DFT results

MnAu5Sb (space group P4/mmm); LDA; energy of formation: 0.09 eV per atom